Simulation summary

PBEsol gives ZnTl2 in I4/mcm, tetragonal a lowest optical phonon at the zone centre (negative if imaginary) of 37.53 cm⁻¹. HSE06 gives MgAuZn2 in P4/mmm, tetragonal a lowest optical phonon at the zone centre (negative if imaginary) of 80.76 cm⁻¹. PBEsol gives Ti4NiCu in P4/mmm, tetragonal a lowest optical phonon at the zone centre (negative if imaginary) of 112.7 cm⁻¹. PBEsol predicts that Zn2SSe in Pmm2 has a lowest optical phonon at the zone centre (negative if imaginary) of 49.58 cm⁻¹, a mean lattice thermal conductivity at 300 K of 14.19 W/(m K) and a mean lattice thermal conductivity at 300 K with a single isotope of each element of 14.74 W/(m K). r²SCAN predicts that Ta8AlGaGe2 in P422, tetragonal (biaxially strained by -1.2% in the (001) plane) has a lowest optical phonon at the zone centre (negative if imaginary) of 95.98 cm⁻¹. PBEsol gives plutonium(III) chloride (PuCl3) in P63/m, hexagonal a lowest optical phonon at the zone centre (negative if imaginary) of 52.14 cm⁻¹. revPBE0 predicts that Pb3Hf2O7 in I4/mmm (on the lattice of Ba3Hf2O7) has a lowest optical phonon at the zone centre (negative if imaginary) of -124.3 cm⁻¹. PBEsol predicts that LaIr3Pt2 in P6/mmm, hexagonal has a lowest optical phonon at the zone centre (negative if imaginary) of 50.83 cm⁻¹, a resistivity from phonons at 300 K (in the basal plane) of 31.79 μΩ cm, a resistivity from phonons at 300 K (along c) of 25.02 μΩ cm, an electron-phonon coupling constant λ of 0.590 and an electrons' mean free path at 300 K of 3.872 nm. PBEsol gives Ba4Pd4Te3Se in Imm2 a lowest optical phonon at the zone centre (negative if imaginary) of 53.70 cm⁻¹. r²SCAN predicts that Al5N2As3 in R3m, rhombohedral (using the Al5N2P3 cell parameters) has a lowest optical phonon at the zone centre (negative if imaginary) of 47.11 cm⁻¹. HSE06 predicts that GeSiC in Imm2, orthorhombic has a lowest optical phonon at the zone centre (negative if imaginary) of 133.5 cm⁻¹. HSE06 predicts that NiAg3In2 in P-3m1, trigonal has a lowest optical phonon at the zone centre (negative if imaginary) of 48.99 cm⁻¹. SevenNet-l3i5 (machine-learned potential) predicts that Zn2LaAs2 in P-3m1, trigonal has a lowest optical phonon at the zone centre (negative if imaginary) of 62.89 cm⁻¹. PBEsol predicts that ZnHgS2 in Pmn21 (-1.5% biaxial strain in the (001) plane) has a lowest optical phonon at the zone centre (negative if imaginary) of 15.70 cm⁻¹. HSE06 predicts that HfZnCuAl in F-43m has a lowest optical phonon at the zone centre (negative if imaginary) of 137.2 cm⁻¹. SevenNet-0 (machine-learned potential) predicts that HfGeSe4 in I41/a, tetragonal (uniaxially strained by +2.4% along [100]) has a lowest optical phonon at the zone centre (negative if imaginary) of 56.14 cm⁻¹.